Simulation summary

Q: What does r2SCAN give for the (01$\bar{1}$2) facet of Th$_{2}$CuAl$_{2}$Si$_{3}$ (space group P3m1)?
A: The γ$_{surf}$ is 1.17 J/m2.

Q: What does r2SCAN give for FeCo$_{5}$Ge$_{3}$ (space group P6$_{3}$/mcm)?
A: The net magnetization is 0.50 μB/atom.

Task: estimate the r2SCAN result for the (011) surface of LiCaLaWO6 (space group Pc).
Answer: γ$_{surf}$ 0.81 J/m2

Task: estimate the r2SCAN result for the (221) surface of B2 CoGa (space group Pm-3m).
Answer: work function 4.60 eV

Task: estimate the r2SCAN result for the (001) surface of NaY4GaS4 (space group I4/m) (remark: on (001), with the saddle 0.20 eV below the gas).
Answer: kinetic barrier to dissociative adsorption of NH$_{3}$ gas with the r2SCAN meta-GGA 0.00 eV

Q: What does r2SCAN give for GeSi2O6 (space group C2/c)?
A: The depth of the electron polaron state below the conduction band minimum is 3.16 eV and the electron self-trapping energy is 0.81 eV.

Task: estimate the r2SCAN result for Heusler Cu$_{2}$HfAl.
Answer: net magnetization 0.00 μB/atom

Q: What does r2SCAN+rVV10 give for Cu$_{3}$Be$_{2}$Ga$_{3}$Te$_{8}$ (space group P$\bar{4}$)?
A: The modulus of elasticity in shear is 31 GPa and the Young's modulus of elasticity is 79 GPa.

Q: What does r2SCAN give for IrCd4 (space group Im-3m)?
A: The V/N is 24.1 Å³ per atom.

Task: estimate the r2SCAN result for the (001) facet of Cs$_{8}$(N$_{3}$)$_{7}$(OH) (space group Pmm2).
Answer: γ$_{surf}$ 0.19 J/m2

Task: estimate the r2SCAN+rVV10 result for Zn3In2F8 (space group C2/m).
Answer: calculated E$_{gap}$ 2.85 eV

Q: What does r2SCAN give for Y$_{5}$Pd$_{14}$ (space group P4/m)?
A: The V/N is 17.9 Å³ per atom.